AgYSn2 (P4/mmm, tetragonal) | r²SCAN | density of states within about 0.2 eV of the Fermi level 0.414 states/eV per atom
Y2InS (R-3m, rhombohedral), on the lattice of Sc2InS | LDA (VWN) | density of states within about 0.2 eV of the Fermi level 0.492 states/eV per atom
MoVS4 (P2/m, monoclinic) | r2SCAN+D3(BJ) | density of states within about 0.2 eV of the Fermi level 0.554 states/eV per atom
Cu2Si (Fm-3m, cubic) | HSE | density of states within about 0.2 eV of the Fermi level 0.309 states/eV per atom | mean Fermi velocity 12.83 10⁵ m/s
Ag3Cu (I4/mmm) | DFT-LDA | density of states within about 0.2 eV of the Fermi level 0.269 states/eV per atom | mean Fermi velocity 12.66 10⁵ m/s
TiZnBi (I4/mmm, tetragonal), +3.6% shear strain between [110] and [001] | GGA-PBEsol | density of states within about 0.2 eV of the Fermi level 0.651 states/eV per atom | energy relative to the unstrained cell 3.457 meV/atom | shear stress 1.552 GPa
CaZrIr (P4/nmm) | HSE | density of states within about 0.2 eV of the Fermi level 0.887 states/eV per atom
Hf2ZrSeTe5 (P3m1, trigonal) | optB88-vdW | density of states within about 0.2 eV of the Fermi level 0.213 states/eV per atom